Computed values

InGaZnO<sub>4</sub> (space group R3m) with 6.25% Nb substitution on the Ga sublattice (7.7×10²⁰ cm⁻³), layered Ga/Zn ordering, periodically repeated neutral impurities of C<sub>s</sub> symmetry, r2SCAN lattice of the pure host crystal, spin-orbit coupling not included / TASK on r2SCAN geometries (remark: the same calculation in HSE06 missed its lab check; another form is close in energy, and other methods may prefer it) / band-filling shift of the absorption edge for as many electrons in the rigid bands of the dopant-free host: 0.922 eV / Drude effective mass of the dopant-free host with as many conduction electrons, modelled with rigid bands: 0.402 m_0 / unscreened plasma frequency ħω_p (rigid-band model of the undoped host, same electron density): 1.62 eV
dissociative attachment process e + C<sub>3</sub>H<sub>6</sub> → H⁻ + CH<sub>3</sub>CCH<sub>2</sub> in the gas phase, parent molecule: propene / B2GP-PLYP-D3(BJ)//ωB97X-D3(BJ) (remark: not checked against measurements) / thermochemical onset at 0 K: 3.99 eV